r2SCAN run on Ti₃Te [Pm-3n], +1% axial strain in the [001] direction finished: calculated band gap Eg = 0.00 eV
r2SCAN run on RuPtCoAl₃ [P4mm], +3% (001) biaxial strain finished: magnetization M = 0.08 Bohr magnetons per atom
MGGAC run on ZnSnBi₂ [Pmmn] finished: N(E) within ~0.2 eV of EF = 0.433 states/eV per atom
r2SCAN run on Hf₂TlC [P6₃/mmc], +1.5% axial strain in the [0001] direction finished: N(E) within ~0.2 eV of EF = 0.227 states/eV per atom, total energy per atom referenced to zero strain = 2.594 meV atom⁻¹, tension-positive uniaxial stress = 3.274 GPa
PBEsol run on Sr₂HfPtO₆ [C2/m], at 20 GPa finished: CBM effective mass = 0.48 mₑ
PBEsol run on Ti3IrPdIn3 [P-6] finished: N(E) within ~0.2 eV of EF = 0.777 states/eV per atom
PBEsol run on CaAu2SiS4 [I222] (remark: doubtful: it relaxed to a cell whose proportions differ from the given one's by over 8%) finished: volume = 22.2 A^3/atom
r²SCAN+SOC run on Cu₃AuSn₆ [R-3m] finished: volume = 21.4 A^3/atom
MEAM (force field) run on CoNi₄ [I4/m] finished: volume = 11.0 A^3/atom
BLYP run on Li₂SnF₆ (lithium hexafluorostannate) [P-31m] finished: volume = 11.8 A^3/atom
GFN1-xTB (tight binding) run on Zr₂Ti₅C₃N₄ [R3m], +1.2% (0001) biaxial strain (remark: doubtful: the run may have ended in a false, metastable or unconverged electronic or spin state) finished: total energy per atom referenced to zero strain = -80.77 meV atom⁻¹
rVV10 run on C6H8As2 [P21/c], at 8 GPa finished: volume = 8.3 A^3/atom